Simulation summary

Formula  Theory  Remark  Result
SiI3(ads) on Mo5Si3(110) with Si termination  rev-vdW-DF2  some starts fell apart, so it may be short-lived  shortest I–Mo bond length between adsorbate and surface 2.92 Å; shortest Si–Mo bond length between adsorbate and surface 2.48 Å; minimum Si-Si bond length between adsorbate and surface 2.87 Å; longest I-Si bond length in the adsorbate 2.64 Å
CH3I on Mo(321)  rev-vdW-DF2  -  shortest I–Mo bond length between adsorbate and surface 2.81 Å; longest C-H bond length in the adsorbate 1.10 Å; carbon–iodine bond length in the adsorbate 2.24 Å